DFT results

compound & symmetry & lab value & functional & result \\
\hline
Ti4Tl2O9 & C2/m & - & HSE06 & calculated bandgap 4.0 eV \\
Al3Zr4 & P6/mmm & - & r2SCAN & elongation of the Wulff shape 1; equilibrium morphology flatness 1; relative area of the most exposed facet family in the Wulff construction 24.8 %; ⟨γ⟩_Wulff 1.95 J m⁻²; formation energy ΔEf for a 5 nm crystallite -0.219 eV/atom; equilibrium morphology sphericity 0.98 \\
GeSe2 & Fdd2 & GeSe2 (layered, α-GeS2 type, P21/c): density = 4.39 g/cm³; GeSe2 (phase not stated): cohesive energy = 3.14 eV per atom (heats of formation) & r2SCAN+rVV10 & density ρ 4.38 g/cm^3; formation energy ΔEcp relative to the most competing phases 6 meV per atom; energy of cohesion 3.43 eV/atom \\
Sn2Cs2ICl5 & Amm2 & - & r2SCAN+rVV10 & volume per atom 36 Å³ per atom \\
LaCrTeO6 & P-31c & - & r2SCAN+U & formation energy -2.4 eV/atom \\
Al3Sc4C6 & P6_3/mmc & - & r2SCAN & volume per atom 12 Å³ per atom \\
NiAs-type IrSb & - & - & r2SCAN & total magnetic moment per atom 0.0 μB/atom \\
GaKH4P4O14 & P-1 & - & r2SCAN+rVV10 & modulus of rigidity (G) 27 GPa; Young's modulus 68 GPa \\
In5Rh6Mn & Cmmm & - & r2SCAN & majority-minus-minority spin polarisation of the current 0.00 %; minimum plasma frequency over all directions 2.28 eV; max. eigenvalue of the ωp tensor 4.15 eV; resistivity scaling figure of merit ρ0 × λ 30.8 10⁻¹⁶ Ω m²; ρλ along the best axis 19.6 10⁻¹⁶ Ω m²; resistivity times electron mean free path along the axis where the product is largest 48.3 10⁻¹⁶ Ω m² \\
MgAg2SiSe4 & I-42m & - & HSE06 & calculated smallest direct band-gap energy Eg,dir 1.85 eV; density ρ 4.78 g/cm^3; formation energy ΔEcp relative to the most competing phases 21 meV per atom \\
monoclinic Ga2S3 & - & formation enthalpy = -122.8 kcal/mol (298 K) & r2SCAN+rVV10 & formation energy -0.8 eV/atom \\
Na12Co4NbO28C4P3 & P1 & - & r2SCAN+U, from the elastic constants & polycrystalline longitudinal sound velocity 5.51 km/s; transverse elastic wave velocity vt of the polycrystalline material 2.67 km/s; Debye temperature θD calculated from elastic constants 387 K \\